Cu on the Si site at the Σ9 (221)[1-10] symmetric tilt GB in CaF₂-type CoSi2, 0.79 solutes per nm² of boundary by GGA-PBEsol (remark: not checked against measurements) → segregation energy from the same sort of site in bulk CoSi2 (negative if bound) at the most stable site -0.62 eV